First-principles data

La3CuO6 (space group P2/m), (110) surface, ending in O over O and LaO
functional: DFT-r2SCAN
γ_surf: 0.80 J/m2

Ba2ScSbO6 (space group Fm-3m), Mg on Sc's site, in the growth that favours it most
functional: r2SCAN with HSE06 band edges
remark: further charges may be stable
formation energy for E_F in the middle of the band gap: -1.30 eV